DFT-PBEsol run on BaCaAu2 (Fm-3m), neutral Ca-on-Ba antisite, 32-atom cell, from the pure elements finished: formation energy = -0.3 eV
SevenNet-0 (machine-learned potential) run on tetragonal HfNbTi3C5 (I4mm, #107) (remark: without LO-TO splitting) finished: highest zone-center phonon = 659 cm⁻¹
BEEF-vdW run on hcp Ru (P63/mmc, #194) finished: density of states within about 0.4 eV of the Fermi level = 0.836 states/eV per atom
DFT (r2SCAN) run on rhombohedral Cr2C (R-3m, #166) finished: density of states within about 0.2 eV of the Fermi level = 0.797 states/eV per atom, mean Fermi velocity = 3.237 10⁵ m/s
DFT-PBEsol run on cubic Cs2KMoBr6 (Fm-3m, #225) finished: formation energy = -1.4 eV per atom
DFT (r2SCAN) run on PtPdTeSe3 (Pc), neutral Se vacancy (site 1 of 3), 24-atom cell finished: density of states within about 0.4 eV of the Fermi level = 0.358 states/eV per atom
DFT (r2SCAN) run on WPt2 (Immm), Al substituting for Pt, 1 in 18 finished: density of states within about 0.4 eV of the Fermi level = 0.511 states/eV per atom
AM05 run on monoclinic RbKAuSb (P21/m, #11), calcium on the rubidium site, 1 in 8 (remark: doubtful) finished: net spin moment of the cell = 0.003 μB, largest spin moment on one atom = 0.000 μB
DFT (r2SCAN) run on MgRu2Al3 (P4/mmm), (101) surface, 11.7 Å film finished: surface energy = 2.3 J/m²
hybrid DFT (HSE06) run on MgCdZn3Te5, (010) film, about 9 Å thick (on the ordered crystal's own axes), with Se for the outermost Te finished: electron affinity = 3.5 eV
BEEF-vdW run on monoclinic Ba6PdN (C2/m, #12) finished: density of states within about 0.4 eV of the Fermi level = 1.052 states/eV per atom
HSE06+D3 run on monoclinic GeSSe (P21/c, #14), 2D slab, 2 layers finished: ionization energy = 6.7 eV